Calculations on the point defect Ge_Se in tetragonal Ag2BeGeSe4 (space group No. 82) (in the growth limit that most favours this defect) with r²SCAN with HSE06 band edges yield an E_form at the VBM (q = +3) of 2.28 eV, an E_form at the VBM (q = +2) of 1.61 eV, an E_form at the VBM (q = 0) of 1.96 eV, an E_form at the VBM (q = -1) of 3.10 eV and an E_form at the VBM (q = -2) of 4.99 eV.